GaB2N2P (space group #119) (-1.5% biaxial strain parallel to (110), zero out-of-plane strain) was studied in DFT-PBEsol, where its energy relative to the unstrained cell equals 7.342 meV/atom and its mean in-plane stress, positive in tension equals -8.354 GPa.

SnMgCuAgTe4 (space group #82) (+2% [001] uniaxial strain, lateral dimensions fixed) was studied in DFT-PBEsol, where its energy relative to the unstrained cell equals 2.153 meV/atom and its uniaxial stress, positive in tension equals 1.111 GPa.